DFT results

According to GGA-PBE, Ni4SiGe3 (space group Pm) has an E_f of -0.3 eV/atom.
At the GGA-PBEsol level, Mg3P2 (space group P-3m1) (-0.5% biaxial strain parallel to (0001)) shows a strain perpendicular to the (0001) plane of 0.317 %.
According to GGA-PBEsol, Pt2CuAl (space group I-4m2) (on the lattice of Ag2CuAl) (remark: doubtful) has an isotropically averaged Drude plasma energy of 5.614 eV and a ħω_p,ab of 4.674 eV.
At the GGA-PBEsol level, Pb2SnTiO6 (space group P4mm) shows a conduction-band effective mass of 0.48 m0.